Calculated properties

LDA on r²SCAN+rVV10 geometries predicts that anatase TiO₂ (101) (bulk I41/amd, free-standing slab, 6 cation layers) (1 Ce_Ti in a bare 2×1 cell of 39 Å², dopants in the first cation layer) (remark: not checked against measurements) has a solution energy (taking up fluorite CeO2 and giving off rutile TiO2) of 1.017 eV per Ce and a change in vacuum-level discontinuity on dopant incorporation (surface near the dopants minus remote surface) of -1.40 eV.

LDA on r²SCAN+rVV10 geometries gives a T-phase (P42/nmc) ZrO₂ (101) film with 6 layers of metal ions and vacuum on both sides (a × b × c = 3.6 × 3.6 × 5.2 Å for indexing, unterminated, 1 Ce_Zr in a 45 Å² surface cell, dopants in the central cation layers) (remark: not checked against measurements) a solution energy per Ce from fluorite-type (C1) CeO₂, precipitating monoclinic ZrO₂ of 0.287 eV per Ce and an absolute change in vacuum-level offset upon doping of 0.01 eV.